Calculated properties

Formula & Symmetry & Case & Method & Remark & Result \\
\hline
antifluorite Be$_2$C & - & under uniaxial strain of -0.75% in the [111] direction & PET-OMAD-S (machine-learned potential) & - & strain-induced change in total energy 0.520 meV/atom; longitudinal stress in uniaxial tension (+) or compression (−) -3.345 GPa \\
Mn3SnN & Pm-3m & - & SCAN & doubtful & ΔH$_f$ -0.2 eV per atom \\